| Compound | Symmetry | Theory | Field gradient Vzz (Ba) [×10²¹ V/m²] | Field gradient's asymmetry (Ba) | Quadrupole coupling size (Ba) [MHz] | Highest NQR line (Ba) [MHz] | Field gradient Vzz (Pd) [×10²¹ V/m²] | Field gradient's asymmetry (Pd) |
|---|---|---|---|---|---|---|---|---|
| tetragonal Ba2PdAl7 | P-4m2 | r²SCAN | -1.89 | 0.41 | 10.8 | 5.56 | 1.50 | 0.00 |